Computed values

formula	space group	case	theory	result
InAlP2(010) slab	Cm	10.0 Å thick	DFT-PBEsol	CBM depth below vacuum 3.94 eV
β-GaN(110) slab	-	9.5 Å thick	DFT (r2SCAN)	mean distance to the closest neighbouring atom 1.902 Å; z_max − z_min of the slab's atomic positions 7.994 Å; shortest interatomic distance d_min 1.840 Å
MgCd2HgSe4(010) slab	Cm	10.7 Å thick	WC	calculated E_g (direct) 1.261 eV
NiSb3	Im-3	Fe substituting for Ni, 25% Fe	DFT-PBE	a-axis length 9.208 Å; mean distance between the dopant and its 6 nearest neighbours 2.539 Å; relative change in volume per atom -1.510 %